DFT results

compound; space group; case; functional; remark; result
Al4AsP3; P-43m; -; GGA-PBEsol; -; "m_h* (harmonic average over directions) 0.324 m_0; Voigt–Reuss–Hill shear modulus 44.17 GPa; modulus of elasticity (Hill average) 112.6 GPa; largest normal-mode wavenumber at the simulation cell's Brillouin-zone center 423.1 cm-1; formation energy referenced to the F-43m phases of AlP and AlAs 5.261 meV/atom; Poisson's ratio (Hill) 0.274"
monoclinic ordered W0.5Mo0.5Te2; No. 12; -; rev-vdW-DF2; doubtful; m_h* (harmonic average over directions) 1.507 m_0
orthorhombic Li9Bi2Sb; No. 71; -; vdW-DF2; -; "m_h* (harmonic average over directions) 0.260 m_0; largest normal-mode wavenumber at the simulation cell's Brillouin-zone center 364.6 cm-1; formation energy referenced to the Fm-3m phases of Li3Bi and Li3Sb 1.171 meV/atom"
TlBiSeTe; R3m; -; r²SCAN; -; m_h* (harmonic average over directions) 0.123 m_0
2H-MoTe2; -; nanosheet, 1-layer; r²SCAN; -; m_h* (harmonic average over directions) 0.655 m_0
rhombohedral ordered Mg0.4Zn0.6S0.6Se0.4; No. 160; -; PW91; -; m_h* (harmonic average over directions) 0.438 m_0
monoclinic ordered Cs1.5K0.5PbO3; No. 6; -; PBE+D3; doubtful; m_h* (harmonic average over directions) 2.289 m_0
Pb3BiSb5Te12; -; nanosheet; GGA-PBEsol; -; m_h* (harmonic average over directions) 0.280 m_0